formula	symmetry	system	theory	remark	result	lab value
Pd<sub>3</sub>In	Pm-3m, No. 221	Lu<sub>In</sub>, 1 out of 8	optPBE-vdW	-	electronic DOS in a window of about ±0.4 eV centered on the Fermi energy 0.761 states/eV per atom	-
V<sub>3</sub>S<sub>4</sub>(110) surface	C2/m, No. 12	12.2 Å thin film	DFT (PBEsol)	not the ground state	magnetic moment 0.33 μB/atom	-
ordered ZnS<sub>0.5</sub>Te<sub>0.5</sub>	P3m1, No. 156	neutral V<sub>Te</sub> (site 3 of 4), 48-atom host supercell	PBE0-1/3	-	calculated largest eigenvalue gap in the neighborhood of the Fermi level 2.362 eV; calculated E<sub>gap</sub> (HOMO-LUMO) 2.362 eV	undoped ZnS0.5Te0.5 (alloy): band gap 2.36 eV
Hf<sub>3</sub>Si<sub>2</sub>	P4/mbm, No. 127	Pb<sub>Hf</sub> (6-fold site), 1 out of 18	hybrid DFT (HSE06)	-	electronic DOS in a window of about ±0.4 eV centered on the Fermi energy 0.448 states/eV per atom	-